DFT results

BaVN3 (Cmcm), (100) surface, 8.5 Å film | PBEsol (remark: doubtful: the cells may differ in a second way, such as a distortion that only some of them made, so their differences needn't come from the stated change) | work function 3.55 eV
MgHfZrPd (P4mm), (110) surface, 9.2 Å film | r²SCAN+SOC | work function 3.89 eV